Computed values

Calculations on Al2Ga2AsSb3 (P3m1, #156) (+1% biaxial strain in the (11-20) plane) with DFT-PBEsol yield a density of electronic states g(E) within roughly 0.2 eV on either side of the Fermi level of 0.033 states/eV per atom, a strain energy per atom of 1.909 meV per atom and an average in-plane normal stress (+ tensile, − compressive) of 1.116 GPa. Calculations on AgRuTiY (P4mm, #99) (on the lattice of YScRuAg) with DFT-PBEsol yield a density of electronic states g(E) within roughly 0.2 eV on either side of the Fermi level of 0.892 states/eV per atom, a mean Fermi speed of 2.960 10⁵ m/s, an isotropically averaged Drude plasma energy of 3.721 eV, an in-plane Drude plasma frequency of 3.778 eV, an ω_p ∥ c of 3.604 eV and a mean ρ_0 × λ over crystal directions of 12.60 10⁻¹⁶ Ω m². Calculations on Ti4WC4 (I4/m) with optB88-vdW yield a density of electronic states g(E) within roughly 0.2 eV on either side of the Fermi level of 0.446 states/eV per atom. With hybrid DFT (HSE06), we obtain for TaCoIrAl (Pmmm) (on the lattice of TaRuIrAl) a density of electronic states g(E) within roughly 0.2 eV on either side of the Fermi level of 0.261 states/eV per atom, a spin polarisation in the vicinity of the Fermi level of 45.02 % and a maximum site-projected spin moment of 1.831 Bohr magnetons. Calculations on tin triphosphide (R-3m, #166) with r2SCAN+rVV10 yield a density of electronic states g(E) within roughly 0.2 eV on either side of the Fermi level of 0.211 states/eV per atom. With vdW-DF, we obtain for NbMoAgAl5 (Pmm2) a density of electronic states g(E) within roughly 0.2 eV on either side of the Fermi level of 0.346 states/eV per atom. Calculations on Ti3NiN (Cmcm) with DFT (r2SCAN) yield a density of electronic states g(E) within roughly 0.2 eV on either side of the Fermi level of 0.576 states/eV per atom. With DFT (LDA), we obtain for Au2InSb (Pm, #6) a density of electronic states g(E) within roughly 0.2 eV on either side of the Fermi level of 0.403 states/eV per atom and a mean Fermi speed of 8.958 10⁵ m/s. Calculations on ZnCoTi (Cmcm, #63) with r2SCAN+rVV10 yield a density of electronic states g(E) within roughly 0.2 eV on either side of the Fermi level of 0.533 states/eV per atom. With optB86b-vdW, we obtain for Pd2AgIn4Sr (Immm, #71) a density of electronic states g(E) within roughly 0.2 eV on either side of the Fermi level of 0.397 states/eV per atom. Calculations on SnInZn2Ba (I-4m2, #119) (on the lattice of BaAu2InSn) with DFT (r2SCAN) yield a density of electronic states g(E) within roughly 0.2 eV on either side of the Fermi level of 0.364 states/eV per atom, an isotropically averaged Drude plasma energy of 4.862 eV, an in-plane Drude plasma frequency of 5.525 eV, an ω_p ∥ c of 3.139 eV, a mean ρ_0 × λ over crystal directions of 17.54 10⁻¹⁶ Ω m² and an in-plane ρλ product of 14.24 10⁻¹⁶ Ω m². With mBEEF, we obtain for Au3Ti2Mg (P4/mmm, #123) a density of electronic states g(E) within roughly 0.2 eV on either side of the Fermi level of 0.646 states/eV per atom, a spin polarisation in the vicinity of the Fermi level of 16.28 % and a maximum site-projected spin moment of 0.892 Bohr magnetons. Calculations on W4ZrSc (F-43m, #216) with mBEEF yield a density of electronic states g(E) within roughly 0.2 eV on either side of the Fermi level of 0.652 states/eV per atom. Calculations on FeCr2S4 (C2/m) (-1.6% biaxial strain in the (001) plane) with hybrid DFT (HSE06) yield a density of electronic states g(E) within roughly 0.2 eV on either side of the Fermi level of 0.189 states/eV per atom, a strain energy per atom of 5.005 meV per atom and an average in-plane normal stress (+ tensile, − compressive) of -3.988 GPa. With v2-sregTM, we obtain for Sn2Si3C3 (Pm, #6) (+1% biaxial strain in the (100) plane, other dimensions held) a density of electronic states g(E) within roughly 0.2 eV on either side of the Fermi level of 0.187 states/eV per atom. Calculations on Zr2As (I4/mmm, #139) with MS2 yield a density of electronic states g(E) within roughly 0.2 eV on either side of the Fermi level of 0.610 states/eV per atom. Calculations on SnGeSi3 (R3m) with vdW-DF3-opt1 yield a density of electronic states g(E) within roughly 0.2 eV on either side of the Fermi level of 0.070 states/eV per atom. Calculations on ScInOSe2 (P4/nmm) with DFT (r2SCAN) yield a density of electronic states g(E) within roughly 0.2 eV on either side of the Fermi level of 0.277 states/eV per atom. With hybrid DFT (HSE06), we obtain for La2AgSi3 (P-6m2) a density of electronic states g(E) within roughly 0.2 eV on either side of the Fermi level of 0.453 states/eV per atom. With optB88-vdW, we obtain for TiZr2TaN4 (Cmmm, #65) a density of electronic states g(E) within roughly 0.2 eV on either side of the Fermi level of 0.427 states/eV per atom. Calculations on SrIrNiP2 (I-4m2) with DFT (LDA) yield a density of electronic states g(E) within roughly 0.2 eV on either side of the Fermi level of 0.769 states/eV per atom. Calculations on AlInPSb (R3m, #160) with DFT (LDA) yield a density of electronic states g(E) within roughly 0.2 eV on either side of the Fermi level of 0.072 states/eV per atom. With OFR2, we obtain for GaAu2Zr (I4/mmm, #139) a density of electronic states g(E) within roughly 0.2 eV on either side of the Fermi level of 0.436 states/eV per atom and a mean Fermi speed of 6.061 10⁵ m/s. With DFT (LDA), we obtain for ZnRhIrTa (I-4m2, #119) (+0.75% uniaxial strain along [001]) a density of electronic states g(E) within roughly 0.2 eV on either side of the Fermi level of 0.308 states/eV per atom, a mean Fermi speed of 7.065 10⁵ m/s, a strain energy per atom of 0.513 meV per atom and a uniaxial stress (tension positive) of 1.296 GPa. Calculations on BaAuSi3 (I4mm) with hybrid DFT (HSE06) yield a density of electronic states g(E) within roughly 0.2 eV on either side of the Fermi level of 0.189 states/eV per atom. Calculations on Al6CuCa (P4/mmm, #123) with GAM yield a density of electronic states g(E) within roughly 0.2 eV on either side of the Fermi level of 0.232 states/eV per atom. With DFT (r2SCAN), we obtain for NiCo3Rh2Ti2 (Fmmm, #69) a density of electronic states g(E) within roughly 0.2 eV on either side of the Fermi level of 0.897 states/eV per atom. With DFT (r2SCAN), we obtain for Ru2RhTa (I-4m2, #119) (on the lattice of TaRhCu2) a density of electronic states g(E) within roughly 0.2 eV on either side of the Fermi level of 0.784 states/eV per atom, a mean Fermi speed of 4.787 10⁵ m/s, an isotropically averaged Drude plasma energy of 6.391 eV, an in-plane Drude plasma frequency of 6.426 eV, an ω_p ∥ c of 6.320 eV and a mean ρ_0 × λ over crystal directions of 6.571 10⁻¹⁶ Ω m². With DFT (LDA), we obtain for InCu2Zr (Fm-3m, #225) a density of electronic states g(E) within roughly 0.2 eV on either side of the Fermi level of 0.318 states/eV per atom and a mean Fermi speed of 7.061 10⁵ m/s. With hybrid DFT (HSE06), we obtain for Pt4Hf (I4/m, #87) a density of electronic states g(E) within roughly 0.2 eV on either side of the Fermi level of 0.696 states/eV per atom. Calculations on InAu2Ni (P4/mmm, #123) with MS0 yield a density of electronic states g(E) within roughly 0.2 eV on either side of the Fermi level of 0.536 states/eV per atom and a mean Fermi speed of 5.452 10⁵ m/s. Calculations on CdPt4 (R-3m, #166) with WC yield a density of electronic states g(E) within roughly 0.2 eV on either side of the Fermi level of 1.242 states/eV per atom.